Simulation summary

Crystal; Case; Functional; Result
cation-deficient wurtzite ZnO with 4.17% of cation sites vacant to compensate Sc on 8.33% of cation sites; stress-free, one quasi-random Zn42Sc4O48 cell, uniform polarization reversal through the layered hexagonal structure; r2SCAN+rVV10; "spontaneous polarization (half the charge switched along c) 75.6 μC/cm²; mean travel of the anions relative to the cations 1.116 Å; effective charge of an anion over its travel -2.00 e"
(B, Y)-codoped w-AlN with B on 4.17% and Y on 4.17% of cation sites; stress-free, one quasi-random Al44B2Y2N48 cell, uniform polarization reversal through the layered hexagonal structure; r²SCAN; spontaneous polarization (half the charge switched along c) 133.9 μC/cm²